Formula  Space group  System  Method  Result
MoSSe  P-6m2  under uniaxial strain of +3% in the [11-20] direction  rev-vdW-DF2  lattice constant a 3.239 Å; lattice constant c 12.61 Å; density 5.893 g/cm³; mean distance to the nearest neighbour 2.467 Å; shortest distance from S to its first shell of neighbours 2.416 Å; longest distance from S to its first shell of neighbours 2.443 Å
ordered Ge0.5Si0.5O2  Cc  +2% (100) biaxial strain  r2SCAN  lattice constant a 9.010 Å; lattice constant b 4.931 Å; lattice constant c 8.949 Å; density 3.006 g/cm³; mean distance to the nearest neighbour 1.633 Å; shortest distance from O to its first shell of neighbours 1.602 Å
InGa3Al2P6  Pm  +1.5% uniaxial strain along [010]  PBE  lattice constant a 5.533 Å; lattice constant b 4.001 Å; lattice constant c 11.85 Å; density 3.568 g/cm³; mean distance to the nearest neighbour 2.398 Å; shortest distance from In to its first shell of neighbours 2.536 Å
ordered AlP0.5As0.5  P3m1  under uniaxial strain of +1.5% in the [11-20] direction  LDA  lattice constant a 3.910 Å; lattice constant c 19.10 Å; density 3.117 g/cm³; mean distance to the nearest neighbour 2.378 Å; shortest distance from As to its first shell of neighbours 2.413 Å; longest distance from As to its first shell of neighbours 2.435 Å